Simulation summary

According to PBEsol, the (110) surface plane of alpha′-CoFe (4.0 Å film) has a ⟨d<sub>NN</sub>⟩ of 2.334 Å, a separation of the film's two opposite outermost atomic planes of 1.979 Å and a shortest interatomic contact of 2.334 Å.